Computed values

orthorhombic Sr2PdAuIn4 (Amm2) | DFT (r2SCAN) | number of 4d electrons per palladium atom in filled states 9.4 | occupied Pd 4d band center relative to the Fermi level -3.12 eV | number of 5d electrons per gold atom in filled states 9.6 | occupied Au 5d band center relative to the Fermi level -5.05 eV | number of 5s electrons per indium atom in filled states 1.3 | occupied In 5s band center relative to the Fermi level -5.51 eV
tetragonal La2Rh3PdSb4 (P-4m2) | DFT (r2SCAN) | average atomic basin volume of lanthanum from Bader analysis 22.7 Å^3 | average atomic basin volume of rhodium from Bader analysis 21.1 Å^3 | average atomic basin volume of palladium from Bader analysis 20.4 Å^3 | average atomic basin volume of antimony from Bader analysis 22.8 Å^3